First-principles data

Crystal & Case & Theory & Remark & a$_{iso}$(⁷³Ge) [MHz] & b(⁷³Ge) (hyperfine tensor with A∥ = a + 2b) [MHz] \\
\hline
diamond-cubic Ge & substitutional nitrogen atom paired with oxygen at an interstitial site, at the measured lattice, charge 0, spin 1/2, about C1 symmetry, nucleus: Ge with 3 Ge at 2.45 Å, with the most spin & DD-PBE0 on HSE06 geometries & the isotropic part lacks core polarization & -153 & -19.0 \\